Calculated properties

tetragonal Sr$_2$TiNbO$_6$ in I4/m, +1% uniaxial strain along [110] | DFT-HSE06 | calculated VBM–CBM gap: 0.00 eV
orthorhombic CdHgSTe in Pmm2, -0.8% biaxial strain in the (001) plane | PET-MAD-S 1.6 (machine-learned potential) | softest optical mode frequency at q = 0 (negative if unstable): 16.53 cm-1
Ca3Y in Pm-3m | TM | electronic DOS in a window of about ±0.2 eV centered on the Fermi energy: 1.647 states/eV per atom | average Fermi velocity: 2.434 10⁵ m/s
trigonal ZrNb$_2$WS$_8$ in P3m1 | PBEsol+SOC | electronic DOS in a window of about ±0.4 eV centered on the Fermi energy: 0.459 states/eV per atom
monoclinic AuGaSTe in Cc | BLYP | formation energy per atom: -0.39 eV atom⁻¹
fergusonite LaNbO$_4$ in C2/c, +1.6% uniaxial strain along [001], other dimensions held | DFT-r2SCAN | softest optical mode frequency at q = 0 (negative if unstable): 93.88 cm-1 | one-third of the trace of the high-frequency dielectric tensor: 4.370 | mean long-wavelength refractive index: 2.091; vs lab value: unstrained LaNbO4 (fergusonite, C2/c): refractive index 2.187 (single crystal, greatest principal value)
fluorite-type LaH2 in Fm-3m | vdW-DF-C09 | electronic DOS in a window of about ±0.4 eV centered on the Fermi energy: 0.298 states/eV per atom
tetragonal Ga$_3$AsSb$_2$ in I$\bar{4}$m2 | BEEF-vdW | volume: 28.4 Å³ per atom